DFT results

compound	space group	system	theory	remark	result
perovskite polymorph of SrHfO3	-	stress-free, space group Pnma, pseudocubic axes a ≤ b ≤ c, single domain at 0 K and fixed strain	LDA	-	static permittivity along a 29.2; static permittivity along b 27.1; static permittivity along c 27.1
second intermediate in the aqueous cleavage of the Al-O bond of [Al(OH)3-OSi(OH)3]⁻ (a cluster model of a silicate of Al) by HF	-	3 further explicit waters, etchant at 1 mol/L, a path on which the metal first binds the new group; at this point: with the bond whole and a new group other than water on the metal	ωB97M-V/SMD//B3LYP-D4	-	Al-O Wiberg bond order (bond to the leaving group) 0.25; intrinsic atomic orbital charge on the central Al 1.50 e; intrinsic atomic orbital charge on the leaving O -0.87 e; Al-F Wiberg bond order (new bond) 0.48
wurtzite AlN	-	N-site Cl, charge +1, spin 1/2, about Cs symmetry, nucleus: Al with 4 N at 1.87 to 1.90 Å, 3.32 Å from the atom with the most spin	DD-PBE0 on HSE06 geometries	the isotropic part lacks core polarization	isotropic ²⁷Al hyperfine coupling a 41.7 MHz; axial ²⁷Al hyperfine coupling b (A∥ = a + 2b) 1.54 MHz
CNH2 on the Ru/Si-terminated CsCl-type RuSi(110) surface	-	-	rev-vdW-DF2	-	shortest bond from adsorbate C to surface Si 1.84 Å; shortest bond from adsorbate C to surface Ru 2.02 Å; shortest bond from adsorbate N to surface Ru 2.28 Å; C-N bond length within the adsorbate 1.39 Å; N-H bond length within the adsorbate 1.02 Å
reaction [Cu(H2O)4]⁺ + C4H13N3 ⇌ [Cu(C4H13N3)(H2O)]⁺ + 3 H2O in water	-	ligand, in any protonation state: diethylenetriamine	r2SCAN-D4/SMD//B3LYP-D4 with no outer waters	the same calculation in ωB97M-V/SMD missed its lab check; the method's mean absolute error on like measurements is 8.8 log units	log10 of the binding constant at 25 °C 18.7
parallel bilayer WS2 on the sliding pathway with initial state AbA BcB and final state AbA CaC	-	at +1% biaxial strain, sites lettered from the bottom, anions in capitals	LDA	the same calculation in r2SCAN+rVV10 missed its lab check	width of a shear domain wall (Frenkel-Kontorova model) 3.79 nm
NbAs	I4_1md	free-standing 0.59 nm thick (001) film, 4 atomic layers, unlike faces with the top one Nb-terminated, with 8.3 N atoms/nm² adsorbed in an ordered layer on the top face, 300 K, current along the less conductive in-plane <100> axis	RPBE on rescaled r2SCAN geometries	not checked against measurements	ballistic conductance per width 5.14 G₀/nm; ballistic conductance per cross-sectional area 0.670 ×10¹⁵ S/m²; ratio to the bulk's ballistic conductance per area 12.5; ratio to the bulk's conductivity (at the same constant relaxation time) 6.92; ratio to the clean film's ballistic conductance (along the same crystal direction) 1.86
hafnon (HfSiO4)	-	vacancy on the Si sublattice, net spin 4 μB at charge +2 and 3 μB at charge +1, in a metastable form at charge +1	DD-r2SCAN	the same atoms are lower as another defect; such values missed their lab check	relaxation energy (charge +2, from the geometry of charge +1) 1.40 eV; Huang Rhys factor (charge +2, from the geometry of charge +1) 41; effective phonon energy (charge +2, along the +2/+1 configuration coordinate) 29 meV; relaxation energy (charge +1, from the geometry of charge +2) 1.40 eV; Huang Rhys factor (charge +1, from the geometry of charge +2) 38; effective phonon energy (charge +1, along the +2/+1 configuration coordinate) 31 meV
rutile MgF2	P42/mnm	Si on Mg's site	r2SCAN with HSE06 band edges	-	zero phonon line (hole capture at charge 0) 6.06 eV; relaxation energy (hole capture at charge 0) 3.10 eV; mean phonon energy (hole capture at charge 0) 47 meV; lower bound on the Huang Rhys factor (hole capture at charge 0) 66.0; classical barrier to nonradiative capture (hole capture at charge 0) 0.71 eV; emission width at 300 K (hole capture at charge 0) 1.06 eV
an adlayer of CH3C on Mo(321)	-	1.11 nm² cell	RPBE//rev-vdW-DF2	-	mean formation energy per adsorbate (0.9 per nm², against CH4(g) and H2(g)) 1.71 eV; mean formation energy per adsorbate (2.7 per nm², against CH4(g) and H2(g)) 1.64 eV; mean formation energy per adsorbate (4.5 per nm², against CH4(g) and H2(g)) 1.62 eV; mean formation energy per adsorbate (5.4 per nm², against CH4(g) and H2(g)) 1.61 eV; mean formation energy per adsorbate (7.2 per nm², against CH4(g) and H2(g)) 1.81 eV; mean formation energy per adsorbate (9.0 per nm², against CH4(g) and H2(g)) 2.12 eV
wurtzite GaN doped with 25% B on the cation sites	-	stress-free, one quasi-random Ga36B12N48 cell, lowest unconstrained path found for polarization reversal in 48 formula units	HSE06 on r2SCAN+rVV10 geometries	not checked against measurements	switching barrier 79.0 meV per formula unit
bare Ir(111)	-	C atom (in C8H13Pt; bonded to 3 H and Pt; one of 2 alike) of the adsorbed product of the step Pt(MeCp)Me3 → Pt(MeCp)Me2* + Me*, coverage 0.98 per nm²	RPBE ΔSCF on r2SCAN+rVV10 geometries	not checked against measurements; the product may have lower forms	core-level C 1s binding-energy shift (relative to C bonded to 3 H and Pt in gaseous Pt(MeCp)Me3, after adding the adsorbate-free surface's work function) -0.83 eV